Computed values

[vdW-DF-cx] HgBa₂Sb₂(100) surface in Cmc2₁, no. 36, d_slab = 9.7 Å: electron affinity (EA) = 2.31 eV
[HSE06 hybrid DFT] Ni₃Mn(100) surface in I4/mmm, no. 139, d_slab = 7.0 Å (remark: doubtful: it includes the strain energy of another functional's geometry): surface energy γ = 1.72 J/m^2
[DFT (PBEsol)] Ag₂BaTe₂(010) surface in Pnma, no. 62, d_slab = 4.6 Å: electron affinity (EA) = 3.06 eV
[HSE06 hybrid DFT] AlSr₃O in Pm-3m, no. 221: electronic DOS in a window of about ±0.4 eV centered on the Fermi energy = 0.570 states/eV per atom, max. Γ phonon freq. (computed cell) = 228.9 cm^-1
[r2SCAN0] CdHgZn2Te4 in I-4: computed E_gap = 2.25 eV
[PBEsol+DMFT] VTi₃O₈(001) surface in Immm, no. 71, d_slab = 9.7 Å: maximum PM-phase persistent d-shell moment = 1.897 μ_B, highest instantaneous on-site magnetic moment of the d electrons = 2.154 μ_B
[r2SCAN meta-GGA] AlPd₆Ba₂Sb(11-20) surface in R-3m, no. 166, d_slab = 13.7 Å (remark: doubtful: the cells may differ in a second way, such as a distortion that only some of them made, so their differences needn't come from the stated change): electronic DOS in a window of about ±0.2 eV centered on the Fermi energy = 0.413 states/eV per atom
[DFT (PBEsol)] ZnAuYLa(110) surface in P4mm, no. 99, d_slab = 5.1 Å: surface energy γ = 1.04 J/m^2